DFT results

ensemble Monte Carlo (on r²SCAN's valleys corrected by HSE06) gives Mg2Ga2SeS4 (P-3m1) (bands: hse06, direction: fastest, kelvin: 600, field: 100, length: 50) a maximum drift velocity of electrons at 600 K of 1.20 10⁷ cm/s, a field at which electrons reach 90% of their maximum velocity at 600 K of 98 kV/cm, a fall of the electrons' velocity between the field of its maximum and twice that field at 600 K of 18 %, a drift velocity of electrons at 100 kV/cm and 600 K of 1.09 10⁷ cm/s, a mean energy of electrons at 100 kV/cm and 600 K of 0.189 eV and a mean velocity of electrons over their first 50 nm at 100 kV/cm and 600 K of 1.05 10⁷ cm/s.
ensemble Monte Carlo (on r²SCAN's valleys corrected by HSE06) gives Li₄TeO₅ (I4/m, tetragonal) (bands: hse06, direction: fastest, kelvin: 600, field: 100, length: 50) a maximum drift velocity of electrons at 600 K of 1.13 10⁷ cm/s, a field at which electrons reach 90% of their maximum velocity at 600 K of 1400 kV/cm, a fall of the electrons' velocity between the field of its maximum and twice that field at 600 K of 13 %, a drift velocity of electrons at 100 kV/cm and 600 K of 0.12 10⁷ cm/s, a mean energy of electrons at 100 kV/cm and 600 K of 0.084 eV and a mean velocity of electrons over their first 50 nm at 100 kV/cm and 600 K of 0.12 10⁷ cm/s.